CdIn (P-6m2, no. 187); r2SCAN; volume 24.4 A^3/atom